Computed values

Crystal; Space group; Case; Functional; Remark; Result
Sr3InAlSi2; Imm2; -; r2SCAN; -; average DOS within approximately ±0.2 eV of the Fermi level 0.266 states/eV per atom
(010)-oriented copper(III) oxide surface; Fdd2, orthorhombic; 8.9 Å film; HSE06; -; "average nearest-neighbor distance 1.776 Å; slab thickness between the outermost nuclei 7.630 Å; minimum distance between any two atoms 1.740 Å"
NiCuIn3; P3m1, trigonal; Zn_In (next to 3 Cu, 6 In and 2 Ni), 1 in 18; HSE06; -; average DOS within approximately ±0.4 eV of the Fermi level 0.190 states/eV per atom
CrIr3; Pm-3m, cubic; Nb_Cr, 1 in 8; BEEF-vdW; doubtful; cell spin magnetic moment 8.906 Bohr magnetons
(010)-oriented CsMgInAs2 surface; C2/m, monoclinic; 6.6 Å film; AM05; -; work function 3.43 eV
Ba2Au4Ga3Sb; C222; La substituting for Ba, 1 in 6; HSE06; -; substitution energy E_sub -0.36 eV
(110)-oriented RhAg3Zn4 surface; P4/mmm, tetragonal; 10.8 Å film; HSE06; doubtful; average DOS within approximately ±0.2 eV of the Fermi level 0.257 states/eV per atom
MgScIrNi; F-43m, cubic; Pt_Ir, 1 in 8; N12; -; average DOS within approximately ±0.4 eV of the Fermi level 0.459 states/eV per atom